| Compound | Space group | Functional | Mean Bader charge (Ta) [e] | Mean Bader charge (Pd) [e] | Mean Bader charge (Pt) [e] |
|---|---|---|---|---|---|
| Ta3Pd2Pt2 | Cmmm | r²SCAN | 1.21 | -0.66 | -1.16 |